{"formula": "Li2MgCl4", "sg": "Imma", "case": "(101) surface", "xc": "DFT (r2SCAN)", "surface energy per unit area [J/m^2]": 0.24}
{"formula": "PaTaO5", "sg": "Pbcm, No. 57", "xc": "DFT (r2SCAN)", "ρ_calc [g/cm^3]": 8.15, "formation energy with respect to competing phases [meV/atom]": 16, "atomization energy per atom [eV atom⁻¹]": 7.55}
{"formula": "Sr3Zn2As4", "sg": "C2/m, No. 12", "xc": "DFT (r2SCAN)", "remark": "only rough, in a semimetal", "intermediate-to-maximum principal plasma frequency ratio": 0.91}
{"formula": "CdGaAsS", "sg": "R3m, No. 160", "xc": "DFT (r2SCAN)", "ρ_calc [g/cm^3]": 5.02, "formation energy with respect to competing phases [meV/atom]": 12, "atomization energy per atom [eV atom⁻¹]": 3.05}
{"formula": "Ti4SnSe8", "sg": "R-3m, No. 166", "xc": "r²SCAN+rVV10", "bulk modulus [GPa]": 40}
{"formula": "CdIn2GeP4", "sg": "I-42m", "xc": "r²SCAN+rVV10", "cell volume per atom [Å³ per atom]": 23.8}
{"formula": "HfCrB4", "sg": "P6/mmm, No. 191", "case": "(10-13) surface", "xc": "DFT (r2SCAN)", "surface energy per unit area [J/m^2]": 3.03}
{"formula": "defect chalcopyrite HgIn2Te4", "sg": "I-4, No. 82", "case": "(101) surface", "xc": "r²SCAN+rVV10", "surface energy per unit area [J/m^2]": 0.42}